DFT results

We ran r2SCAN on CsLuO<sub>2</sub> (P6<sub>3</sub>/mmc) (remark: without LO-TO splitting) and found that its top zone-centre optical mode is 485 cm⁻¹.
We ran PBEsol on AgCuAl2S4 (I-42m) and found that its ΔE<sub>f</sub> is -0.8 eV per atom.
When KNa<sub>3</sub>O<sub>2</sub> (P-4m2) is calculated with PET-OMat-S (machine-learned potential), the volume is 17 Å3/atom.
We ran r2SCAN+D3(BJ) on TiSn3S6Te2 (P3m1) (-4.5% uniaxial strain along [11-20], other dimensions held) and found that its minimum optical phonon frequency ω<sub>min</sub> at the Γ point (imaginary modes negative) is 16.10 cm⁻¹.
When TiHfSb (I4mm) is calculated with r2SCAN, the basal-plane resistivity scaling figure of merit (ρ<sub>0λ</sub>) is 19.46 10⁻¹⁶ Ω m² and the c-axis resistivity scaling figure of merit (ρ<sub>0λ</sub>) is 9.925 10⁻¹⁶ Ω m².
We ran optB88-vdW on IrPtAl<sub>4</sub> (C2/m) and found that its ΔE<sub>f</sub> is -0.7 eV per atom.
When RbPN<sub>2</sub> (Fd-3m) is calculated with HSE06, the cell length a is 7.461 Å, the ρ is 4.621 g/cm3 and the avg. NN distance r<sub>NN</sub> is 1.985 Å.
We ran PBEsol on TiWCAs (P63mc) and found that its bulk modulus B is 216 GPa.